{"compound": "O adsorbed on the Os/W/Os(0001) sandwich structure", "method": "PET-MAD (a learned potential)", "Ead of O at 1/4 ML coverage [eV]": -3.46, "incremental adsorption energy of O from 1/4 to 1/2 ML coverage [eV]": -3.26, "differential O adsorption energy from 1/2 to 1 ML [eV]": -2.40, "wavenumber of the perpendicular mode of adsorbed O at 1/4 ML [1/cm]": 531}
{"compound": "a Σ3(111) grain boundary in Mo with O in hole 1, in a 2-fold cell", "method": "PET-MAD (a learned potential, grain ang: 18, relaxed ang: 13)", "ΔE_seg per defect [eV]": -2.15, "excess volume Vex [angstrom]": 0.311}
{"compound": "P substituting for Si in plane 3 (site 4, 4 Si neighbors) at the a-Co0.50Si0.50/Si interface, sample 2", "method": "a tunnelling model on HSE06 + spin-orbit coupling", "log10(ρc [Ω·cm²])": -9.30}
{"compound": "SiO release from H3Si-OSiF", "method": "MP2 (PySCF)", "barrier [eV]": 1.764, "ΔE [eV]": 1.601}
{"compound": "Ge moving along the O-Si⁴⁺-O linkage at the boundary of SiO2 with (110)-oriented silicon (structure D, around site 8, 127° and 136° Si-O-Si bridges)", "method": "HSE06", "defect formation energy relative to the atom in c-Si [eV]": 3.17, "hop reaction energy (EFS − EIS) [eV]": 1.10, "diffusion barrier [eV]": 1.99}
{"compound": "Σ7 twist (111) grain boundary in Cu with its roomy atom taken out, in a 2-fold cell", "method": "PET-MAD (a learned potential, grain ang: 18, relaxed ang: 13)", "ΔE_seg per defect [eV]": -0.479, "interfacial energy of the grain boundary [J/m²]": 0.498, "excess volume Vex [angstrom]": 0.204}
{"compound": "H3Si–Cl bond activation via AlCl insertion", "method": "CCSD(T) at the basis limit", "binding energy of the pre-reaction complex [kJ mol⁻¹]": 11.74, "E(TS) − E(separated reactants) for insertion [kJ mol⁻¹]": 73.33, "ΔE_rxn [kJ mol⁻¹]": -135.54}
{"compound": "interfacial Si diffusion step in Si(111)/SiO2 model A (route Si³⁺–O–Si⁴⁺, across #16, θ(Si–O–Si) = 139°)", "method": "PET-MAD (a learned potential)", "defect formation energy relative to the atom in c-Si [eV]": 4.00, "diffusion barrier [eV]": 0.0554}
{"compound": "B hopping along Si¹⁺-Si²⁺-O at a Si(110)/SiO2 interface, model A (entry 3: Si-Si 2.31 Å, Si-O-Si 128°)", "method": "PET-MAD (a learned potential)", "defect formation energy relative to the atom in c-Si [eV]": 2.20, "diffusion barrier [eV]": 0.805}
{"compound": "gallium impurity occupying germanium site 2 in plane 2, surrounded by 1 Ge and 3 Si, at an amorphous Ti0.33(Si,Ge)0.67 contact on Si0.5Ge0.5 (sample 4)", "method": "r2SCAN (VASP, relaxed)", "ΔE_seg (bulk reference) [eV]": -0.573, "change in electron Schottky barrier height [eV]": 0.280, "dopant-induced volume change ΔV [Å³]": -0.191}
{"compound": "(31-40) grain boundary in ruthenium with oxygen replacing the host atom at the compressed site", "method": "r²SCAN", "ΔE_seg per defect [eV]": -1.37, "interfacial energy of the grain boundary [J/m²]": 1.42, "excess volume Vex [angstrom]": 0.481, "specific resistance [fΩ m²]": 0.9221}
{"compound": "Sb for Si in plane 2 (site 3, with 1 Ti, 2 Ge and 2 Si as neighbours) at a contact of amorphous Ti0.62(Si,Ge)0.38 on Si0.5Ge0.5, sample 2", "method": "r2SCAN (VASP, relaxed)", "ΔE_seg (bulk reference) [eV]": -1.56, "change in electron Schottky barrier height [eV]": 0.0404, "dopant-induced volume change ΔV [Å³]": 6.12}
{"compound": "O/Nb(110) at +3% strain", "method": "BEEF-vdW (VASP)", "Ead of O at 1/4 ML coverage [eV]": -4.96, "ΔΦ at 1/4 ML [eV]": -0.12, "wavenumber of the perpendicular mode of adsorbed O at 1/4 ML [1/cm]": 448}
{"compound": "S substituting for Si in the film (site 1, 2 Ti and 2 Si neighbors) of the amorphous Ti0.50Si0.50/Si contact (wide sample 9)", "method": "r²SCAN", "dopant-induced volume change ΔV [Å³]": -1.23, "energy remaining after the dopant is removed [eV]": 0.0019, "magnitude of the residual volume change after removing the dopant [Å³]": 0.95}
{"compound": "a (11-24) grain boundary in Ru, second form", "method": "LDA (CP2K, unrelaxed, minimal basis)", "specific resistance [fΩ m²]": 0.5354}
{"compound": "Se_Si defect coordinated to 2 Ti and 4 Si at site 3 in plane 1 of Si/a-Ti0.33Si0.67 junction sample 2", "method": "r2SCAN (VASP, relaxed)", "ΔE_seg (bulk reference) [eV]": -1.74, "change in electron Schottky barrier height [eV]": 0.0627, "dopant-induced volume change ΔV [Å³]": -9.99}